Simulation summary

When Ca₂Cu₄GeAs₃ (space group P-4m2) is calculated with DFT-r2SCAN, the density of electronic states g(E) within roughly 0.4 eV on either side of the Fermi level is 0.267 states/eV per atom.

We ran rVV10 on NbPdSi (space group Pnma) and found that its density of electronic states g(E) within roughly 0.4 eV on either side of the Fermi level is 0.569 states/eV per atom.

We ran DFT-PBEsol on Sb at the Sn position (Sb_Sn) (site 3 of 3) in AuCuSn₂ (space group P-1) (1 of 12 replaced) and found that its density of electronic states g(E) within roughly 0.4 eV on either side of the Fermi level is 0.371 states/eV per atom.

We ran SOGGA on La₅TlS₄ (space group I4/m) and found that its density of electronic states g(E) within roughly 0.4 eV on either side of the Fermi level is 0.484 states/eV per atom.

We ran DFT-HSE06 on Au₂CuSn₃ (space group P6₃22) and found that its density of electronic states g(E) within roughly 0.4 eV on either side of the Fermi level is 0.306 states/eV per atom.

When S at the As position (S_As) in BaCu₄As₂ (space group R-3m) (1 of 8 replaced) is calculated with DFT-HSE06, the density of electronic states g(E) within roughly 0.4 eV on either side of the Fermi level is 0.152 states/eV per atom.

When Au at the Cu position (Au_Cu) in Y₃Cu (space group P4/mmm) (doped with 12.5% gold) is calculated with r²SCAN+SOC, the density of electronic states g(E) within roughly 0.4 eV on either side of the Fermi level is 1.261 states/eV per atom.

We ran DFT-PBEsol on TiV₂Sn (space group P4₂/mmc) and found that its density of electronic states g(E) within roughly 0.4 eV on either side of the Fermi level is 1.374 states/eV per atom.

We ran DFT-PBEsol on a neutral missing Cu atom (v_Cu) in Pd₂CuSn (space group P4/mmm) (cell size N_atoms = 32) and found that its density of electronic states g(E) within roughly 0.4 eV on either side of the Fermi level is 0.371 states/eV per atom.

When Ba₂YHfO₆ (space group Fm-3m) is calculated with DFT-HSE06, the density of electronic states g(E) within roughly 0.4 eV on either side of the Fermi level is 0.614 states/eV per atom.

We ran HISS on a neutral B interstitial in ScNbB3 (space group Cmcm) (50-atom cell) and found that its density of electronic states g(E) within roughly 0.4 eV on either side of the Fermi level is 0.215 states/eV per atom.

When Pd₃PtGe₂ (space group C2/c) is calculated with DFT-r2SCAN, the density of electronic states g(E) within roughly 0.4 eV on either side of the Fermi level is 0.190 states/eV per atom.